amorphous In2O3, O atom (bonded to 3 In; 3.92 Å from the defect) at an O vacancy (charge 0; the missing O was bonded to 4 In; nearest metals In at 2.0 Å, In at 2.2 Å, In at 2.5 Å, In at 2.5 Å and In at 3.4 Å); LAK on r²SCAN geometries (remark: such values missed their lab check; a learned potential made the glass; it may ionize in a larger cell); ¹⁷O QCC (C_Q) 4.54 MHz
amorphous In-Ga-Zn oxide (In:Ga:Zn = 1:1:2), O atom (bonded to 1 Ga and 2 Zn; 3.16 Å from the defect) at an O vacancy holding one H (charge +1; as H on metal; the missing O was bonded to 1 Ga and 3 Zn; nearest metals Zn at 1.8 Å, Zn at 1.8 Å, Zn at 2.2 Å, Ga at 2.7 Å and Zn at 3.3 Å); LAK on r²SCAN geometries (remark: such values missed their lab check; a learned potential made the glass); ¹⁷O QCC (C_Q) 4.98 MHz
hafnia (space group Pca21), Ti_Hf–H_i complex, charge 0, spin 1/2, about C1 symmetry, nucleus: Hf with 7 O at 2.05 to 2.30 Å, 3.37 Å from the atom with the most spin; r²SCAN on HSE06 geometries (remark: hardly checked against measurements for such a metal; the electron may be partly the host's own; the isotropic part lacks core polarization); isotropic hyperfine coupling constant of ¹⁷⁷Hf 4.38 MHz; ¹⁷⁷Hf dipolar HFC A_dip (A∥ = A_iso + 2A_dip) 0.17 MHz
zircon-type hafnium orthosilicate, F_O–N_O complex, spin-1/2 center with charge +1, near-Cs symmetry; DD-PBE0 on HSE06 geometries; integrated spin density summed over all F sites 0.00 electrons; integrated spin density summed over all Hf sites -0.01 electrons; integrated spin density summed over all N sites 0.87 electrons; integrated spin density summed over all O sites 0.13 electrons; integrated spin density summed over all Si sites 0.01 electrons
amorphous In-Ga oxide (In:Ga = 1:2), O atom (bonded to 2 In and 1 Ga at 1.88 to 2.16 Å), defect-free, quenched sample 5; r²SCAN with semicore states (remark: such values missed their lab check; a learned potential made the glass); ¹⁷O QCC (C_Q) 4.25 MHz
V at the coincidence interface of Cu(111) with Ti-terminated TiN(111), one solute atom per 0.66 nm², matched at 4:3 surface cells, rotated by 30°, TiN strained by -2.4% and -2.4%; DFT-r2SCAN (remark: not checked against measurements; an idealized interface, with no sites tried inside the TiN; the conductor would break within itself first); free-surface segregation energy of a solute from a substitutional site in bulk Cu to the TiN fracture surface (negative if bound) -0.10 eV
otherwise clean germanium(001)-2×1, strained by −3.0% in-plane, reaction PH2* → PH* + H* (decomposition of an adsorbed fragment; the group's H moves to a surface Ge atom that is two bonds from its site, and its P atom bonds to a surface Ge atom that is two bonds from its site) at the two atoms of one dimer (Ge-PH2 and Ge-H), 2.41 nm² surface cell; r²SCAN+rVV10 (remark: this method missed its lab check on barriers; may be too high, as neighbouring dimers tilt alike at a saddle); activation energy 1.33 eV; activation energy for the back reaction 0.93 eV
decomposition of adsorbed Ir(CH2CHCH2)2 to adsorbed Ir(CH2CHCH2) and adsorbed CH2CHCH2 on the Ir(100) surface; harmonic transition-state theory on optB88-vdW//rev-vdW-DF2 (remark: the same calculation in rev-vdW-DF2 missed its lab check on barriers; close to its periodic image, so may depend on the cell's size; an earlier saddle may be higher); 200 °C forward rate constant, log10(k/s⁻¹) 9.5; 300 °C forward rate constant, log10(k/s⁻¹) 10.0; 400 °C forward rate constant, log10(k/s⁻¹) 10.3; log10(k_rev/s⁻¹) at 300 °C, per site at unit coverages 8.1
magnesium aluminum oxide spinel, point defect Ag_Mg; r²SCAN with HSE06 band edges (remark: this method missed its lab check); highest stable charge state 2 e; minimum stable charge state -1 e
InGaZnO4 (space group P2/m), Re on Ga's site, Ga and Zn ordered in rows, charge +1, spin 3/2, about C1 symmetry, nucleus: In with 6 O at 2.13 to 2.25 Å, 3.7 Å from the atom with the most spin; DFT-HSE06 (remark: the isotropic part lacks core polarization); ¹¹⁵In isotropic hyperfine constant 27.3 MHz; b(¹¹⁵In) (A∥ = a + 2b) 1.43 MHz
Ag segregated to the coincidence interface between Ru(0001) and Ta-terminated TaN(0001) in the WC structure, substituting on the most open Ru site, one solute atom per 1.01 nm², matched at 16:13 surface cells, rotated by 13.9°, TaN strained by 2.2% and 2.2%; DFT-r2SCAN (remark: not checked against measurements; an idealized interface, with no sites tried inside the TaN); segregation energy relative to a substitutional site in bulk Ru (negative = favorable segregation) -0.59 eV
non-crystalline Ga-Zn oxide of metal composition Ga:Zn = 1:1, mean spectrum of 8 random O atoms, defect-free, melt-quenched sample 7, broadened by 1 eV, energy scale aligned to the experimental peak of ZnO; LAK with a full core hole on r²SCAN geometries (remark: such values missed their lab check; a learned potential made the glass); X-ray absorption onset E_onset at the O K edge (0.25 Mb criterion) 532.32 eV; center of mass of the O K-edge XAS spectrum between 528 and 548 eV 538.61 eV; photon energy hν of the single maximum in the O K-edge photoabsorption cross-section 534.7 eV
the aqueous equilibrium [Te(HPO4)(OH)5]⁻ + H3PO4 ⇌ [TeO(H2PO4)2(OH)3]⁻ + H2O, ligand, in any protonation state: phosphate; PBE0-D3(BJ)/SMD//B3LYP-D4 with 12 explicit outer waters (remark: not checked against measurements, and ωB97M-V/SMD's mean absolute error on binding constants is 2.5 log units; a species may have a lower form); log K_eq at 25 °C 0.6
fluorinated ZnO(10-10) in the wurtzite structure, 11.9×10¹⁴ F/cm², ligand transfer F* + Al(NMe2)3 → NMe2* + AlF(NMe2)2, which hands NMe2 to a top Zn atom (originally bonded to 4 F and 1 O), 1.34 nm² surface cell; rev-vdW-DF2//r²SCAN+rVV10 (remark: not checked against measurements; its electronic state is in doubt; the surface is metastable, as it has a lower form); energy of the most strongly bound state found relative to the separated reactants -3.03 eV; ΔE_r from the lowest-energy bound state found to the separated products 1.90 eV
bilayer of GaSe-type GaInS2 (S-Ga-In-S from the bottom) on GaSe-type GaInS2 (S-In-Ga-S from the bottom) in AbbA CbbC stacking, stacking written from the bottom layer up, anion sites capitalized; HSE06 on r²SCAN+rVV10 geometries (remark: not checked against measurements); valence band edge vs. the vacuum level above the top surface (at 0.14 of the way along Γ→K) -6.835 eV; layer 1 contribution to the VBM (layers counted from the bottom) 50 %; layer 2 contribution to the VBM (layers counted from the bottom) 50 %; CBM energy at the Γ point referenced to the top-surface vacuum level -4.377 eV; layer 1 character of the conduction-band minimum (bottom layer = 1) 50 %; layer 2 character of the conduction-band minimum (bottom layer = 1) 50 %
hexagonal gallium(III) nitride, As_N–N_i complex, μ_tot(q = +1) = 0 μB, μ_tot(q = 0) = 1 μB, q = +1 in a metastable atomic configuration; DFT-r2SCAN (remark: the pair isn't bound at some charges; such values missed their lab check); emission bandwidth at 0 K for electron capture by a center of charge +1 0.38 eV; emission linewidth at 0 K for hole capture by the 0 charge state 0.36 eV